First-principles data

r²SCAN+rVV10 on rescaled r²SCAN geometries run on RuO2 (P42/mnm), N trapped at a vacancy of O (remark: not checked against measurements; run without spin, though r2SCAN would give the crystal moments) finished: log10 of the vacancies per host atom needed to trap half of the N (100 °C) = -73.8, log10 of the vacancies per host atom needed to trap half of the N (400 °C) = -40.7, log10 of the vacancies per host atom needed to trap half of the N (800 °C) = -25.4
RPBE//rev-vdW-DF2 run on reaction Cu(P(CH3)3)(Cp)* → Cu(cyclo[CCHCHCHCH])(P(CH3)3)* + H* on Al/Cu-terminated θ-CuAl2(101) (remark: a bond is so stretched that an adsorbate may be little more than its pieces) finished: activation barrier from the adsorbed reactant = 1.18 eV